crystal; space group; theory; average DOS within approximately ±0.4 eV of the Fermi level [states/eV per atom]; DOS spin polarization near E_F [%]; largest on-site spin moment [μ_B]
Co3GaAl3; R-3m; HISS; 0.285; -2.05; 0.993